When the reaction O-H* + Si(OMe)4 → O-Si(OMe)3* + MeOH (first ligand exchange) on hydroxylated α-Al2O3(0001) surface bearing 15.3 bridging OH per nm² (1.37 nm² cell) is calculated with HSE06-D3(BJ)//r2SCAN+rVV10, the calculated E_gap (thin slab, incl. surface states, before reaction) is 5.60 eV, the highest occupied level of the slab relative to the vacuum level before the reaction is -6.36 eV, the position of the initial slab's lowest empty electronic state relative to E_vac is -0.76 eV, the calculated thin-slab band gap with surface states for the product surface after any gaseous product has desorbed is 5.46 eV, the highest occupied level of the slab relative to the vacuum level after the reaction and removal of any gaseous product is -6.10 eV and the energy of the slab's lowest unoccupied state relative to the vacuum level after reaction and removal of any gas-phase product is -0.64 eV. When the etch step (*N)2SiF2 + HCl(g) + NH3(g) → (*N)SiClF2 + *NH + NH3(g) (HCl breaking the Si-N back bond, with NH3 as the proton's relay; once the site has reacted with 1 HF; the site also has a dative bond to *NH2) on NH2/NH-terminated β-Si3N4(0001) (6.0 NH2/nm², 6.0 NH/nm²) (1.50 nm² cell) is calculated with HSE06-D3(BJ)//r2SCAN+rVV10 (remark: other bonds change too), the calculated electronic band gap of the thin slab model at the end of the step, including surface states, with any evolved gas removed is 4.44 eV, the highest occupied energy level of the slab relative to vacuum after the reaction step and removal of any gaseous product is -5.36 eV and the slab LUMO energy vs. vacuum after reaction, with any gas-phase product removed is -0.93 eV. We ran HSE06-D3(BJ)//r2SCAN+rVV10 on the reaction O-H* + La(iPrCp)3 → O-La(iPrCp)2* + iPrCpH (first ligand exchange) on hydroxylated α-cristobalite SiO2(101) (single silanols, 4.9 OH/nm²) (1.63 nm² cell) and found that its calculated E_gap (thin slab, incl. surface states, before reaction) is 7.75 eV, its highest occupied level of the slab relative to the vacuum level before the reaction is -9.20 eV, its position of the initial slab's lowest empty electronic state relative to E_vac is -1.44 eV, its calculated thin-slab band gap with surface states for the product surface after any gaseous product has desorbed is 4.22 eV, its highest occupied level of the slab relative to the vacuum level after the reaction and removal of any gaseous product is -5.81 eV and its energy of the slab's lowest unoccupied state relative to the vacuum level after reaction and removal of any gas-phase product is -1.59 eV. When the etch step (*Ge)(*Si)(*SiH)GeF + HF(g) + H2O(g) → (*Ge)(*Si)GeF2 + *SiH2 + H2O(g) (HF breaking the Ge-Si dimer bond, with H2O as the proton's relay) on Si0.5Ge0.5(100)-(2×1), with one H on each dimer atom (at the Ge that starts bonded to F at 1.77, Si at 2.40, Si at 2.46 and Ge at 2.44 Å, whose 2.46 Å bond breaks, 1.22 nm² cell) is calculated with HSE06-D3(BJ)//r2SCAN+rVV10 (remark: its k-points omit Γ, so the gap may be too wide; one random arrangement of the alloy), the calculated electronic gap of the starting thin slab model, counting surface states is 2.03 eV, the highest occupied level of the slab relative to the vacuum level before reaction is -5.60 eV, the lowest unoccupied orbital energy of the initial slab on the absolute vacuum scale is -3.56 eV, the calculated transition-state bandgap of the thin slab with surface states is 2.05 eV, the calculated electronic band gap of the thin slab model at the end of the step, including surface states, with any evolved gas removed is 2.13 eV and the highest occupied energy level of the slab relative to vacuum after the reaction step and removal of any gaseous product is -5.65 eV. We ran HSE06-D3(BJ)//r2SCAN+rVV10 on the etch step (*Si)2(*SiH)Si• + FNO(g) → (*Si)2(*SiH)SiF + NO(g) (the dangling bond taking F from FNO) on hydrogen-passivated Si(100)-2×1 surface with one hydrogen atom on each dimer atom (1.18 nm² cell) (remark: its k-points omit Γ, so the gap may be too wide) and found that its calculated electronic gap of the starting thin slab model, counting surface states is 1.48 eV, its highest occupied level of the slab relative to the vacuum level before reaction is -5.30 eV and its lowest unoccupied orbital energy of the initial slab on the absolute vacuum scale is -3.83 eV. When the etch step (*Ge)2(*GeH)Ge(OCH3) + HCl(g) → (*Ge)2GeCl(OCH3) + *GeH2 (HCl breaking the Ge-Ge dimer bond) on hydrogen-passivated Ge(100)-2×1 surface with one hydrogen atom on each dimer atom (1.28 nm² cell) is calculated with HSE06-D3(BJ)//r2SCAN+rVV10 (remark: its k-points omit Γ, so the gap may be too wide), the calculated electronic gap of the starting thin slab model, counting surface states is 1.74 eV, the highest occupied level of the slab relative to the vacuum level before reaction is -5.20 eV, the lowest unoccupied orbital energy of the initial slab on the absolute vacuum scale is -3.45 eV, the calculated transition-state bandgap of the thin slab with surface states is 1.66 eV and the calculated thin-slab energy gap with the products still on the surface, taking surface states into account is 1.85 eV. We ran r2SCAN+rVV10 on the etch step *ZnF + *O + HF(g) + H2O(g) → *ZnF-F + *O-H + H2O(g), where F is shared with Zn and Zn (HF splitting its H-F bond over ZnF and O, with H2O as the proton's relay) on fluorinated wurtzite ZnO(0001), with 5.6 bridging F per nm² (at a site with one O that starts bonded to Zn at 1.94, Zn at 2.01, Zn at 2.04 and Zn at 2.05 Å, 1.08 nm² cell) (remark: the polar slab has an unscreened field; the saddle covers only a later part of the step) and found that its calculated transition-state bandgap of the thin slab with surface states is 1.64 eV. When the etch step Cl2(g) → 2 Cl (each on 1 Cu), with the surface's Cu-Cu formed, and Cu-Cu and Cu-Cu parted (Cl2 breaking its Cl-Cl bond) on unpassivated Cu2O(111) surface (1.24 nm² cell) is calculated with HSE06-D3(BJ)//r2SCAN+rVV10 (remark: the surface is metastable, as it has a lower form), the calculated electronic gap of the starting thin slab model, counting surface states is 2.05 eV, the highest occupied level of the slab relative to the vacuum level before reaction is -5.84 eV and the lowest unoccupied orbital energy of the initial slab on the absolute vacuum scale is -3.79 eV. We ran HSE06-D3(BJ)//r2SCAN+rVV10 on the reaction O-H* + SnCl4 → O-SnCl3* + HCl (first ligand exchange) on hydroxylated monoclinic HfO2(-111), with 2.3 terminal OH and 2.3 bridging OH per nm² (1.31 nm² cell) and found that its calculated E_gap (thin slab, incl. surface states, before reaction) is 5.93 eV, its highest occupied level of the slab relative to the vacuum level before the reaction is -7.75 eV, its position of the initial slab's lowest empty electronic state relative to E_vac is -1.82 eV, its calculated thin-slab band gap with surface states for the product surface after any gaseous product has desorbed is 5.04 eV, its highest occupied level of the slab relative to the vacuum level after the reaction and removal of any gaseous product is -8.35 eV and its energy of the slab's lowest unoccupied state relative to the vacuum level after reaction and removal of any gas-phase product is -3.30 eV.